According to r2SCAN-D4//PBE0-D3(BJ), the gas-phase reaction TeF2 + NH3 → TeF(NH2) + HF (remark: not checked against measurements) has a 298 K reaction enthalpy of -6.3 kJ mol⁻¹.